Computed values

Task: estimate the TASK result for an N vacancy near the interface of SiO2 on the polar faces of GaN (1.3 Å into the GaN from interface 1, the Ga face, (0001), of GaN against SiO2, at a site bonded to 4 Ga) (remark: one site in one model; shallow levels aren't counted; the defect moves or rebonds away from this site; includes a wider rearrangement of the stack).
Answer: equilibrium charge state with EF = E_VBM of GaN 3 e and thermodynamically stable charge state at EF = E_CBM in GaN -1 e

Task: estimate the HSE06 on r2SCAN+rVV10 geometries result for ZrO₂ + 6.25 at.% Si (cation basis), orthorhombic Pbca, antipolar (epitaxially strained to the (001) plane of the polar phase at +1% biaxial strain, in its own lowest-energy orientation, single Zr₃₀Si₂O₆₄ SQS) (remark: not checked against measurements).
Answer: computed band gap Eg (counting any defect levels) 5.09 eV

Task: estimate the r2SCAN+rVV10 result for one Ru atom on a free-standing trigonal-prismatic (1H) MoTe₂ monolayer missing one Te atom from its upper face (adsorbed from above).
Answer: Bader charge of Ru -0.32 e, Hirshfeld spin moment of Ru 0.00 μB, total spin moment of the cell 0 μB, shortest Ru-Mo distance 2.33 Å and shortest Ru-Te distance 2.84 Å

Q: What does harmonic transition-state theory on r2SCAN+rVV10//rev-vdW-DF2 give for the reaction NH2* + O* → NH* + OH* on Al/Co-terminated CoAl(110) (remark: the same calculation in rev-vdW-DF2 missed its lab check on barriers; the slab's lower magnetic state isn't used)?
A: The log10 of the reverse rate constant in s⁻¹ at 300 °C, per site at unit coverages is 6.0.

Task: estimate the r2SCAN result for wurtzite-structure Al₀.₇₅Sc₀.₂₅N with 8.33% of its cation sites occupied by B ((0001)-oriented film at -1% biaxial strain, single Al₃₂Sc₁₂B₄N₄₈ special quasirandom structure, monodomain) (remark: not checked against measurements).
Answer: elastic constant C11 313 GPa, elastic constant C12 145 GPa, elastic constant C13 123 GPa, elastic constant C33 272 GPa and elastic constant C44 95 GPa

Task: estimate the HSE06-D3(BJ)//r2SCAN+rVV10 result for the reaction N-H* + HfCp(NMe2)3 → N-Hf(C5H5)(NMe2)2* + HNMe2 (HfCp(NMe2)3 = (cyclopentadienyl)tris(dimethylamido)hafnium) at a full inhibitor layer of trichloro(propyl)silane (bound by Si(nPr)Cl3 + H* → SiC3H7Cl2* + HCl; 2.6 per nm²) on NH₂/NH-terminated amorphous Si₃N₄ (4.3 NH₂/nm², 4.3 NH/nm²) (1.16 nm² periodic slab model) (remark: not checked against measurements; from a constrained structure, not a true saddle; its edge-sharing tetrahedra may be unusually reactive; one patch of a glass that a learned potential made; the slab has a lower form).
Answer: ETS relative to the separated reactants 2.71 eV, energy barrier with respect to the adsorbed state 3.53 eV and ΔE‡ shift of the TS level by the inhibitor (inhibited − uninhibited, best site on each) 3.30 eV

Q: What does r2SCAN give for H interstitial in amorphous In-Ga-Zn-O (In:Ga:Zn = 3:1:2) (charge state +1, H forms a hydroxyl on an O with two Zn neighbours (1.88, 1.97 Å), nearest other O 2.18 Å from H) (remark: a learned potential made the glass; this method's wavenumbers just missed their lab check)?
A: The calculated harmonic O-H stretch frequency is 3628 cm^-1, the d_O-H is 0.972 Å and the Bader charge of H is 0.60 e.

Q: What does CCSD(T)//ωB97X-D3(BJ) give for the gas-phase dissociative ionization e⁻ + AlH2(nPr) → AlH2⁺ + nPr + 2 e⁻ (remark: not checked against measurements)?
A: The 0 K thermochemical threshold energy is 10.39 eV.

Q: What does PBEsol (partly with r2SCAN force constants) + T-matrix and Boltzmann transport give for Sn on Ge's site in rutile GeO2 (space group P42/mnm) (neutral, 1e20 defects/cm³, 300 K, relaxation-time approximation) (remark: the same calculation in r2SCAN missed its lab check)?
A: The vibrational frequency below which modes carry 50% of the phonon heat flux is 3.9 THz and the MFP below which phonons contribute 50% of the lattice thermal conductivity is 55 nm.

Q: What does HSE06 ΔSCF on r2SCAN+rVV10 geometries give for a C atom (bonded to 2 H and 2 C; 2.9 Å above the adsorbate-free surface's top heavy atom) of intact adsorbed BuSH on unpassivated silicon (100) in the p(2×2) tilted-dimer structure (surface coverage 0.85 nm⁻²) (remark: not checked against measurements)?
A: The core-level C 1s binding-energy shift (relative to C bonded to 2 H and 2 C in gaseous BuSH, 1.52 and 1.53 Å from its heavy neighbours) is -0.55 eV.

Q: What does scalar-relativistic MP2 give for an isolated pair of neutral Al and Si atoms (lowest electronic state found, relative to the separate atoms) (remark: not checked against measurements)?
A: The pair interaction energy at an interatomic distance of 1.5 Å is 7.299 eV, the pair interaction energy at an interatomic distance of 1.6 Å is 4.185 eV, the pair interaction energy at an interatomic distance of 1.8 Å is 0.460 eV, the pair interaction energy at an interatomic distance of 2 Å is -1.436 eV and the pair interaction energy at an interatomic distance of 2.2 Å is -2.306 eV.

Task: estimate the PBE0-D3(BJ)/SMD//B3LYP-D4 result for the aqueous cleavage of the Si-H bond of Si(OH)-H on an edge of a ten-atom cage cut from silicon and capped with H, as on a (100) face (a cluster model of silicon) by water (microsolvated by 3 additional waters, in pure water, associative channel) (remark: this method missed its lab check; the change with temperature is unreliable).
Answer: log10 of the pseudo-first-order Eyring rate constant per bond in s⁻¹ at 80 °C in pure water -2.5 and log10 of the pseudo-first-order Eyring rate constant per bond in s⁻¹ at 160 °C in pure water -1.4

Q: What does RPBE ΔSCF on r2SCAN+rVV10 geometries give for an F atom (bonded to Mo; F-Mo 1.85 Å) of intact adsorbed MoF6 on bare Rh(111) (coverage 1.01 per nm²) (remark: not checked against measurements)?
A: The F 1s binding energy plus the adsorbate-free surface's work function minus the 1s binding energy of F bonded to Mo in gaseous MoF₆ is -4.49 eV.

Task: estimate the rev-vdW-DF2 result for TaCl₅ adsorbed on (10-11)-oriented ε-TaN terminated by nitrogen atoms (remark: this method missed its lab check).
Answer: adsorption energy, with more negative values meaning stronger binding -4.15 eV and formation energy E_f with respect to solid tantalum and gaseous HCl and H₂ -8.12 eV

Q: What does PBE0-D3(BJ)/SMD//B3LYP-D4 with 12 explicit outer waters give for the deprotonation of aqueous C₄H₅O₄⁻ to give C₄H₄O₄²⁻ and H⁺ (ligand, in any protonation state: succinate) (remark: the method's mean absolute error on like measurements is 1.6 log units)?
A: The acid dissociation constant (pKa) at 25 °C is 3.9.

Q: What does ωB97X-D3(BJ) give for gaseous WCp(CO)2(NO) (name: dicarbonyl(cyclopentadienyl)(nitrosyl)tungsten)?
A: The ZPVE is 3.013 eV.

Task: estimate the HISS result for interstitial H near the interface of SiO2 on Si(001) (model 2) (7.3 Å into the Si from interface 1, bonded to 2 Si at charge +1, bonded to 1 Si at charge -1) (remark: one site in one model; its depth differs with its charge; the same calculation in HSE06 missed its lab check).
Answer: energy of the +1/-1 charge transition level above the valence-band maximum of silicon 1.07 eV

Q: What does HSE06 on r2SCAN geometries give for an O atom (bonded to 1 In and 2 Zn at 1.87 to 2.03 Å) in amorphous InGaZnO_x (In/Ga/Zn molar ratio 4/2/3) (quenched structure 3, no defects) (remark: such values missed their lab check; a learned potential made the glass; the sign means little, as η is near 1)?
A: The ¹⁷O quadrupole coupling constant (C_Q) is 5.64 MHz.

Task: estimate the r2SCAN+rVV10//rev-vdW-DF2 result for (CH₃)₂NNH₂ adsorbed on Mo(110) with a precoverage of 1.8 CH₂CHCHCH₂ nm⁻² (periodic surface cell of 1.12 square nanometres) (remark: the same calculation in rev-vdW-DF2 missed its lab check on clean surfaces).
Answer: adsorption energy, with more negative values meaning stronger binding -1.54 eV and coverage-induced change in adsorption energy from the clean surface (positive if weaker) 0.43 eV

Task: estimate the HSE06 (partly with r2SCAN force constants) + T-matrix and Boltzmann transport result for Ta on C's site in 3C-SiC (space group F-43m) (charge +1, Ta relaxed off the site, no free-carrier scattering) (remark: the same calculation in r2SCAN missed its lab check on dopants that give free carriers; the defect's scattering is probably a little low; may not be converged in the phonon mesh; from a small supercell, whose images affect the defect strongly).
Answer: defect concentration for a 10% reduction in lattice thermal conductivity at 300 K 1e+18 cm^-3 and defect concentration for a 50% reduction in lattice thermal conductivity at 300 K 2e+19 cm^-3

Task: estimate the r2SCAN+rVV10 result for Al/V co-doped tetragonal ZrO₂ (P42/nmc) with 9.38% Al and 9.38% V on the cation sites (0 GPa, Zr₂₆Al₃V₃O₆₄ quasirandom supercell, single configuration) (remark: this method missed its lab check; the tetragonal cell is distorted, and is tetragonal only on average; the cell is held, and may deform if free; linear only in small fields).
Answer: average clamped static dielectric constant 37.7, minimum principal value of the static relative permittivity tensor at fixed strain 19.5, middle eigenvalue of the static dielectric tensor at fixed strain 41.1 and largest principal static dielectric constant at fixed strain 52.4

Task: estimate the CCSD(T)//ωB97X-D3(BJ) result for the gas-phase dissociation TeH(vinyl) → TeH + C2H3 (remark: not checked against measurements).
Answer: bond dissociation energy at 0 K 2.56 eV

Q: What does r2SCAN ΔSCF on r2SCAN+rVV10 geometries give for a surface Si atom (bonded to 4 Ni and Si, and to O of the adsorbate; 0.1 Å above the adsorbate-free surface's top heavy atom) beside reacted N2O (split into N2 (on Ni) and O (on Si)) on bare, unpassivated NiSi(010) (space group No. 62, Pnma setting, b shortest) (surface coverage 0.89 nm⁻²) (remark: its lab check passed, but had no case like this; the thin slab distorts; the surface is metastable, as it has a lower form; other products may be lower)?
A: The Si 2p3/2 core-level binding energy relative to EF (calibrated against one experimental peak) is 99.90 eV, the Si 2p3/2 binding energy shift relative to the substrate peak is 0.33 eV, the Si 2p3/2 XPS shift due to initial-state effects, measured from the substrate's own peak is 0.15 eV and the final-state component of the Si 2p3/2 CLS (referenced to the substrate line) is 0.18 eV.

Task: estimate the PBE0-D3(BJ)/SMD//B3LYP-D4 result for the aqueous cleavage of the Si-H bond of Si(SiH3)3-H (a cluster model of silicon) by F⁻ with NH4⁺ (associative reaction path, 1 M etchant as a preformed complex, 3 added explicit waters) (remark: this method missed its lab check).
Answer: Gibbs free energy barrier at 25 °C (largest rise from the reactants or any preceding minimum) 97.4 kJ mol⁻¹ and log10 of the pseudo-first-order Eyring rate constant per bond in s⁻¹ at 25 °C and 1 mol/L preassociated etchant -4.3